Within r²SCAN on HSE06 geometries, an O substitutional on N complexed with a S substitutional on N in cubic BN (boron nitride) in F$\bar{4}$3m (+1 charge state, S = 1/2, symmetry close to Cs) (remark: this charge is never the stable one) is found to have a total spin-up minus spin-down population of the B atoms of 0.76 electrons, a total spin-up minus spin-down population of the N atoms of 0.11 electrons, a total spin-up minus spin-down population of the O atoms of 0.08 electrons and a total spin-up minus spin-down population of the S atoms of 0.05 electrons.